{"compound": "zinc-blende CdSe", "space_group": "F4̄3m", "method": "PBE+D3(BJ)", "remark": "doubtful", "mean electronic relative permittivity": 8.159, "long-wavelength refractive index (mean over directions)": 2.856, "observed": "CdSe (phase not stated): refractive index 2.55 (below the gap); CdSe (wurtzite, P63mc): electronic permittivity 6.1 (directional average)"}
{"compound": "Mg₃CTe", "space_group": "Pm3̄m", "system": "(001) biaxial strain, ε = +0.8%", "method": "DFT-PBEsol", "remark": "doubtful", "mean electronic relative permittivity": 12.10}